[r²SCAN+rVV10] Zr2NaCl6F2 (Immm): energy barrier for interlayer sliding = 4.66 meV/Å², energy barrier for interlayer sliding at the more resistant gap if two exist = 4.66 meV/Å²
[r²SCAN+rVV10] CrI2Cl (C2/m): energy barrier for interlayer sliding = 1.94 meV/Å²